HSE06 hybrid DFT run on VSnO4 (space group I41md) finished: highest spin moment of any atom = 0.892 μB
r2SCAN+rVV10 run on Ca2MnTaO6 (space group P21/m) finished: highest spin moment of any atom = 3.475 μB
HSE06 hybrid DFT run on Ni2PtF8, (001) film, about 8 Å thick (on the ordered crystal's own axes), with H for the outermost F finished: highest spin moment of any atom = 1.805 μB
DFT-LDA run on CaMnGe2O7 (space group C2) finished: highest spin moment of any atom = 2.628 μB
DFT-LDA run on NaCr5Se8 (space group C2/m) finished: highest spin moment of any atom = 3.374 μB
r2SCAN+rVV10 run on Cs2TlTiCl6 (space group R-3), neutral cesium vacancy, 30-atom host supercell (remark: doubtful: the run may have ended in a false, metastable or unconverged electronic or spin state) finished: highest spin moment of any atom = 0.849 μB
rVV10 run on PbMnBr4 (space group P2/m), isolated sheet, 2L finished: highest spin moment of any atom = 4.527 μB
r2SCAN meta-GGA run on Ca2CuF8 (space group C2/m), (100) surface, 13.3 Å film finished: highest spin moment of any atom = 0.651 μB
HSE12s run on hexagonal close-packed ruthenium, substitutional iron, 1 out of 36 finished: highest spin moment of any atom = 3.749 μB
DFT (PBEsol) run on NaUO4 (space group R-3m), neutral U vacancy, 24-atom cell finished: highest spin moment of any atom = 0.745 μB
HSE06 hybrid DFT run on orthorhombic perovskite CaCrO3(001) surface, 10.5 Å thin film (remark: not the ground state) finished: highest spin moment of any atom = 1.839 μB
MGGAC run on Gd2Cl3 (space group C2/m) finished: highest spin moment of any atom = 6.826 μB [measured: Gd2Cl3 (phase not stated): ordered moment = 5.5 μB (single crystal, for Gd, Gd1 site (octahedra bases), not saturated at 14.5 K, neutron diffraction)]